1. CaCN₂ (space group C2/m), neutral V(C) defect, 32-atom supercell at -0.5% (0001) epitaxial strain: WC largest atomic spin magnetic moment 0.810 Bohr magnetons
2. fluorite-type CoSi2 (space group Fm-3m): GGA-PBEsol mean density of states in a window of roughly ±0.4 eV centred on E_F 0.362 states/eV per atom